Calculated properties

1. silanol-terminated SiO<sub>2</sub>(101) in the α-cristobalite structure, α<sub>OH</sub> = 4.9 OH/nm² (single silanols only), reaction O-Mn(EtCp)* + H2 → O-MnH* + EtCpH (co-reactant's ligand exchange; following O-H* + Mn(EtCp)2 → O-Mn(EtCp)* + EtCpH; the grafted Mn is bonded to one O and one OH of the surface), 1.63 nm² slab cell: ωB97M-V//r²SCAN+rVV10 (remark: r2SCAN+rVV10 missed its lab check on barriers) surface reaction barrier from the adsorbed reactant, E<sub>act</sub> 1.26 eV, saddle-point energy relative to the separated reactants 1.17 eV, reverse barrier height with respect to the products in their adsorbed state 0.82 eV, overall reaction barrier, maximum energy rise from any state to a subsequent state, including product desorption 1.35 eV
2. 2×2 adatom structure of clean Ge(111), reaction GeH3C4H9(g) → GeH2C4H9* + H* (dissociative adsorption; GeH2C4H9 goes to the Ge adatom and H to the Ge rest atom) at an adatom and the nearest rest atom (bare Ge and bare Ge), 1.66 nm² slab cell: rev-vdW-DF2//r²SCAN+rVV10 (remark: r2SCAN+rVV10 missed its lab check on barriers) surface reaction barrier from the adsorbed reactant, E<sub>act</sub> 0.96 eV, saddle-point energy relative to the separated reactants 0.50 eV, ΔE‡_rev 1.44 eV, ΔE‡_overall, largest rise from any state to a subsequent one 0.96 eV
3. β-Si<sub>3</sub>N<sub>4</sub>(0001) with surface densities of 6.0 NH<sub>2</sub>/nm² and 6.0 NH/nm², etch step (*N)2(*NH)SiF + HF(g) → (*N)2SiF2···*NH2 (HF adding across the Si-N back bond (to *NH)), lateral cell area of 1.50 nm²: ωB97M-V//r²SCAN+rVV10 (remark: r2SCAN+rVV10 missed its lab check on barriers) forward activation barrier starting from the adsorbed reactant 1.36 eV, transition-state energy vs. reactants at infinite separation 0.69 eV, activation barrier in the reverse direction 0.44 eV
4. Si(100)-(2×1), with one NH2 and one H on each dimer, and every NH2 on the same side of the row, reaction N-H* + AlCl3 → N-AlCl2* + HCl (first ligand exchange), 1.18 nm² cell: RPBE//r²SCAN+rVV10 (remark: r2SCAN+rVV10 missed its lab check on barriers; the saddle may be that of another motion) ΔE‡, largest minimum-to-saddle rise 1.07 eV, relative energy of the TS (separated reactants = 0) -0.04 eV, E<sub>a</sub>,rev from an intermediate 0.32 eV, effective barrier with desorption included (largest climb from any state to a later one along the reaction path) 1.07 eV
5. fluorinated α-Al<sub>2</sub>O<sub>3</sub>(0001) with 15.3 F/nm², ligand transfer F* + AlCl2(CH3) → Cl* + AlFCl(CH3), which hands Cl to a top Al atom (originally bonded to 3 O and 3 F), lateral cell area of 1.37 nm²: HSE06-D3(BJ)//r²SCAN+rVV10 (remark: r2SCAN+rVV10 missed its lab check on barriers; a surface atom is also pulled from its site) forward activation barrier starting from the adsorbed reactant 1.55 eV, transition-state energy vs. reactants at infinite separation 1.04 eV, energy barrier of the back reaction from the adsorbed products 0.32 eV